First-principles data

compound, space group, system, functional, remark, result
"hydroxylated α-phase Al₂O₃(0001) with 15.3 bridging OH per nm², after adsorbing 1.5 HF per nm²", -, simulation cell with a 1.37 nm² cross-section parallel to the surface, r2SCAN+rVV10, "a rebuilt layer, which a real surface needn't reach; from a provisional projection", "initial-state average ICOHP of the back bonds to O left unbroken, for surface Al that gains 1 added F neighbors -4.79 eV; final-state average ICOHP of the unbroken back bonds to O of surface Al atoms having 1 added F neighbours -4.88 eV"
"loss of one H atom from adsorbed CH₂N to the N/Ti-terminated TiN(100) surface, leaving HCN* and H*", -, -, r2SCAN+rVV10//rev-vdW-DF2, the same calculation in rev-vdW-DF2 missed its lab check, activation barrier relative to the adsorbed reactant 0.92 eV
bare W(110), -, "reaction SiH2I2 → SiHI* + H* + I* (in which further bonds part too), 1.13 nm² cell", optB88-vdW//r2SCAN+rVV10, not checked against measurements; other bonds change too, "reaction energy before product desorption, relative to the separated reactants -4.55 eV"
H-covered 4H-SiC(11-20), -, "reaction H* + H* → H2(g) (recombinative desorption) at two bonded surface atoms (Si-H and C-H), cell cross-section 1.07 nm² parallel to the surface", HSE06-D3(BJ)//r2SCAN+rVV10, r2SCAN+rVV10 missed its lab check on barriers, reaction barrier 3.52 eV; activation energy of the reverse reaction starting from the adsorbed products 0.48 eV
zinc-blende GaAs, F-43m, Hf on Ga's site, HSE06, this method missed its lab check, q_max (stable charge states) 1 e; lowest stable net charge 0.00 e
isolated system of two neutral iridium atoms, -, "spin treatment: unrestricted, state: lowest found", scalar-relativistic MP2, unlike r2SCAN's, net number of unpaired electrons at 1.8 Å 0.00
"amorphous mixed oxide of indium, gallium and zinc in the atomic proportions 3:1:1", -, "In atom (bonded to 5 O at 2.08 to 2.23 Å), pristine structure from quench run 4", r2SCAN, "such values missed their lab check, which had only other elements; a learned potential made the glass", ¹¹⁵In NQCC (C_Q) 223 MHz; asymmetry parameter η of the electric field gradient tensor 0.72
the reaction Rh(CH2CHCHCH2)(Cp)* + O* → Rh(CH2CHCCH2)(Cp)* + OH* on Rh(111), -, -, optB88-vdW//rev-vdW-DF2, this method puts whole depositions too far uphill, "energy change of the surface reaction, each species adsorbed on its own -0.33 eV"
"AsH₃(ads) on a-HfO₂, OH site density 6.7 /nm²", -, associative (non-dissociative) adsorption at 0.84 nm⁻², r2SCAN+rVV10, "one small patch, and a learned potential made the glass", slab deformation energy 0.05 eV; E_def(adsorbate) 0.01 eV; interaction energy between the deformed adsorbate and the deformed surface -0.59 eV; nonlocal vdW term of the adsorption energy -0.26 eV; change in vibrational zero-point energy (ZPE) due to adsorption 0.04 eV; ω_max of the adsorbate (harmonic) 2230 cm⁻¹
Ru(CH3)Cp(CO)2 adsorbed on Ru(0001), -, -, optB88-vdW//rev-vdW-DF2, the same calculation in rev-vdW-DF2 missed its lab check on binding energies, "ΔG of adsorption at 200 °C and a pressure of 10 Pa, harmonic adsorbate model -1.19 eV; ΔG of adsorption at 300 °C and a pressure of 10 Pa, harmonic adsorbate model -0.88 eV; ΔG of adsorption at 400 °C and a pressure of 10 Pa, harmonic adsorbate model -0.57 eV"
the reaction Mo(PF)F2* → MoF2* + PF* on Mo(110), -, -, r2SCAN+rVV10//rev-vdW-DF2, this method puts whole depositions too far uphill, "energy change of the surface reaction, each species adsorbed on its own -0.45 eV"
diamond cubic Si, -, "yttrium at an interstitial site, charge 0, spin 3/2, about Td symmetry, nucleus: Si with 4 Si at 2.35 to 2.36 Å, 8.07 Å from the atom with the most spin, mean of 24 alike", r2SCAN on HSE06 geometries, the ground state is unsure; probably depends on the cell's size, Voronoi spin population of the atom 0.008 electrons
C3≡Si• dangling bond near the SiO₂/4H-SiC(11-20) interface, -, "depth 0.8 Å in 4H-SiC, interface 2", HSE06, one site in one model, "total spin magnetic moment (q = -1) 0.00 μ_B; shortest bond distance from the Si atom, to a neighbouring C, charge state -1 1.931 Å; IAO charge of the Si atom, charge state -1 0.31 e"
amorphous InGaZnO4 of low density (5.24 g/cm³), -, "Ga atom (neighbours O at 1.88, 1.88 and 1.88 Å; H at 1.67 Å; nearest metal In at 3.07 Å; 1.67 Å from the defect) at an O vacancy holding one H (charge +1; as H on metal; the missing O was bonded to 1 In, 2 Ga and 1 Zn; nearest metals Ga at 2.0 Å, Ga at 2.0 Å, Zn at 2.1 Å, In at 2.4 Å and Zn at 3.7 Å)", r2SCAN, "not checked against measurements; a learned potential made the glass; the structure isn't a minimum in HSE06; without the cell's charged background, about 0.2 eV higher per unit of positive charge; with the core hole its sign may differ", "Ga 1s binding energy shift without final-state effects, relative to the Ga average in the defect-free film 0.46 eV; defect-induced initial-state shift in the Ga 1s binding energy of the same atom 0.55 eV"
gaseous SiH(NSi2H6), -, name: (disilylamido)hydridosilicon, ωB97M-V without VV10//ωB97X-D3(BJ), not checked against measurements, electronic contribution to the mean static polarizability 13.6 Å3
reaction Mo((CH3)3CN)2(N(CH3)2)N* + H* → Mo((CH3)3CN)2N* + HN(CH3)2* on Mo/N-terminated β-Mo2N(001), -, -, rev-vdW-DF2, this method missed its lab check; the program warned about an electronic state, reaction barrier referenced to the separately adsorbed reactants 1.52 eV
amorphous TiO2 with 4.1 OH per nm², -, "reaction O-H* + Ti(NMe2)4 → O-Ti(NMe2)3* + HNMe2 (Ti(NMe2)4 = tetrakis(dimethylamido)titanium) at a full inhibitor layer of bis(dimethylamino)dimethylsilane (bound by SiMe2(NMe2)2 + H* → SiC4H12N* + C2H7N; 2.0 per nm²), 1.46 nm² cell, gas at 10 Pa", transition-state theory on HSE06-D3(BJ)//r2SCAN+rVV10, not checked against measurements; one patch of a glass that a learned potential made; with estimated vibrations, "log10 of the net rate per site in s⁻¹ at 150 °C, for this reaction in the absence of competing ones -2.8; log10 of the net rate per site in s⁻¹ at 250 °C, for this reaction in the absence of competing ones -3.4; log10 of the net rate per site in s⁻¹ at 350 °C, for this reaction in the absence of competing ones -3.8"
nitrogen substituting for oxygen in amorphous indium zinc oxide with In:Zn = 1:2, -, -, HISS, "a learned potential made the glass; not checked against measurements, and a related check on crystals missed; a single hole may be bound too weakly", standard deviation over sites of the effective correlation energy U 0.71 eV
"a-SiOC with 9% C and no H, with a single Al interstitial", -, EF halfway between the valence and conduction band edges, r2SCAN, not checked against measurements; the glass is a bond-switching model, q of the most stable charge state 1 e
SiMe3Cl adsorbed on a free monolayer of MoS2, -, associative (non-dissociative) adsorption at 0.72 nm⁻², RPA+rSE@PBEsol//r2SCAN+rVV10, not checked against measurements, "E_slab+ads − E_slab − E_ads,free -0.36 eV"
"O-site vacancy in amorphous quaternary In–Ga–Zn–O, In:Ga:Zn = 5:1:6", -, "structure 3, 162 atoms per cell, EF = EC, μ = ½E(O₂)", HSE06 (relaxed in HSE06), a learned potential made the glass; not checked against measurements, minimum formation energy among the sites for charge +2 1.53 eV; minimum formation energy among the sites for charge 0 2.37 eV
amorphous SiO₂ with 4.1 OH/nm², -, "reaction O-[C3H9Si]* + MoO2Cl2 → O-MoO2Cl* + [C3H9Si]Cl at a full inhibitor layer of (diethylamino)trimethylsilane (bound by SiMe3(NEt2) + H* → SiC3H9* + C4H11N; 2.8 per nm²), less one molecule per cell,, 1.45 nm² supercell, gas pressure 10 Pa", transition-state theory on optB88-vdW//r2SCAN+rVV10, not checked against measurements; one patch of a glass that a learned potential made; the slab has a lower form; with estimated vibrations, "log10 of the net rate per site in s⁻¹ at 250 °C, for this reaction in the absence of competing ones -9.0; log10 of the net rate per site in s⁻¹ at 400 °C, for this reaction in the absence of competing ones -7.1; log10 of the net rate per site in s⁻¹ at 550 °C, for this reaction in the absence of competing ones -5.8"
an adlayer of TiCp on Al-terminated γ-TiAl(110), -, 1.83 nm² cell, r2SCAN+rVV10//rev-vdW-DF2, not checked against measurements; the energy of spin polarization is rev-vdW-DF2's; the program warned about an electronic state; the slab's lower magnetic state isn't used, "adsorbate formation energy averaged over the layer, 4.4 nm⁻², with chemical potentials set by Ti(s), CH₄(g) and H₂(g) 4.92 eV"
amorphous Ga-Zn oxide (Ga:Zn = 2:1), -, "O atom (bonded to 1 Ga and 2 Zn; 3.15 Å from the defect) at an O vacancy (charge 0; the missing O was bonded to 1 Ga and 2 Zn; nearest metals Zn at 1.3 Å, Ga at 1.8 Å, Zn at 2.8 Å, Ga at 3.0 Å and Zn at 3.1 Å)", HSE06 on r2SCAN geometries, such values missed their lab check; a learned potential made the glass; includes a lasting rearrangement of the glass, electric quadrupole coupling constant C_Q of the O-17 nucleus -4.49 MHz
CuAl2, I4/mcm, "free-standing 1.35 nm diameter [110] nanowire, 84 atoms per repeat, as Al56Cu28", RPBE on rescaled r2SCAN geometries, -, N(EF) 0.430 states/(eV atom)
AlRh, Pm-3m, chlorine at an interstitial site, LAK + defect scattering theory, not checked against measurements, Δρ0/c in the dilute limit 24.0 μΩ cm per at.%
the reaction Si2Cl6* → 2 SiCl3* on Ni/Si-terminated NiSi(111), -, -, harmonic transition-state theory on RPBE//rev-vdW-DF2, "only an estimate, as no saddle converged; the reactant is unbound in this method, so this means little", log10 kf(200 °C) in s⁻¹ 0.2; log10 kf(300 °C) in s⁻¹ 2.3; log10 kf(400 °C) in s⁻¹ 3.8
wurtzite Ga0.75Sc0.25N with In on 8.33% of the cation sites, -, "stress-free, one quasi-random Ga32Sc12In4N48 cell, single domain", LDA, not checked against measurements, elastic constant C11 290 GPa; elastic constant C12 143 GPa; elastic constant C13 123 GPa; elastic constant C33 259 GPa; elastic constant C44 74 GPa
monoclinic ZrO2, P21/c, "Mg on Zr's site, charge 0, atom: Mg with 7 O at 2.04 to 2.36 Å, part of the defect", r2SCAN ΔSCF, "such values missed their lab check, which had only other elements; the frozen core may make Mg's shifts 10 to 20% too large", "Mg 2p core-level binding energy shift relative to substitutional Mg on the Zr site in charge state -2 0.46 eV; initial-state term of ΔEB(Mg 2p) (reference: Mg on the Zr site, defect charge -2) 0.46 eV; final-state contribution to the Mg 2p core-level shift relative to Mg on the Zr site in charge state -2 0.00 eV"
Ga-doped wurtzite Al₀.₇₅Sc₀.₂₅N with Ga on 16.7% of cation sites, -, "film orientation (0001), +3% biaxial strain, Al₂₈Sc₁₂Ga₈N₄₈ simulation cell, one quasi-random structure", r2SCAN+rVV10, -, "V/N_cation 23.41 Å3; lattice parameter ratio c/a 1.471; average internal parameter u 0.4032; σ∥ (mean in-plane stress, tensile positive) 9.2 GPa"
MoF* dissociation to Mo* and F* on the Si-terminated (112) surface of tetragonal MoSi₂, -, -, optB88-vdW//rev-vdW-DF2, the same calculation in rev-vdW-DF2 missed its lab check, activation barrier relative to the adsorbed reactant 0.65 eV
"IrCl₂_ad → IrCl_ad + Cl_ad on IrSi (011) (Si-terminated, axes b < a < c)", -, -, rev-vdW-DF2, this method missed its lab check; the saddle has no imaginary mode on a rigid slab, activation barrier relative to the adsorbed reactant 0.02 eV